Calculated properties

When trigonal Cs₃F₂Cl (#164) is calculated with GGA-PBEsol, the softest optical mode frequency at q = 0 (negative if unstable) is 39.85 cm⁻¹, the relative permittivity εr (electronic contribution, averaged over directions) is 2.504, the zero-frequency electronic refractive index (directional average) is 1.582 and the extraordinary minus ordinary refractive index is 0.015.

We ran HISS on Y2CuGa (Fm-3m) (remark: without LO-TO splitting) and found that its top zone-centre optical mode is 168 cm⁻¹.

When tetragonal WCu₂In (#123) is calculated with GGA-PBEsol, the elastic Debye temperature θD is 298.6 K.

We ran GGA-PBEsol on CsCl-type iron monosilicide (+2% biaxial (111) strain at constant perpendicular cell length) and found that its calculated electronic band gap is 0.00 eV. As measured, unstrained FeSi (cubic, P213) has a band gap of 0.06 eV (approximate, below 100 K; gap closes at higher temperature).

We ran PET-OMAD-S (machine-learned potential) on monoclinic MoAsP (#12) and found that its compression modulus is 159 GPa.

We ran HSE on orthorhombic ZnCd₃S₂Te₂ (#42) and found that its calculated electronic band gap is 1.40 eV.

When tetragonal NbCd₂Ag (#123) is calculated with PBEsol+DMFT, the max. long-lived d moment (PM state) is 0.187 μ_B, the maximum instantaneous local moment of a d shell is 1.804 μ_B and the mass enhancement factor is 1.135.

We ran PET-OMat-S (machine-learned potential) on TiNiB (Cmcm) (remark: without LO-TO splitting) and found that its top zone-centre optical mode is 868 cm⁻¹.

When tetragonal BaRu₂AsP (#107) is calculated with HISS, the average volume per atom is 20.2 A^3/atom.

When tetragonal FeRhSi₂ (#123) (constrained to the FeCoSi₂ lattice) is calculated with r²SCAN, the DOS near EF (about ±0.2 eV) is 0.335 states/eV per atom, the average Fermi velocity is 4.701 10⁵ m/s, the spin polarisation of the electronic states near the Fermi level is 75.04 % and the largest atomic spin magnetic moment is 1.053 μ_B.

We ran SOGGA on trigonal Ti₂Zr₃WC₃ (#156) (constrained to the Ti₂Ta₃WC₃ lattice) and found that its DOS near EF (about ±0.2 eV) is 0.837 states/eV per atom.

We ran HSE on orthorhombic Cs₂TlCl₃ (#71) (under biaxial strain of -1.5% in the (001) plane) and found that its calculated lowest direct bandgap is 5.099 eV, its E_strain is 1.390 meV atom⁻¹ and its half-trace of the in-plane stress tensor (compression negative) is -0.375 GPa.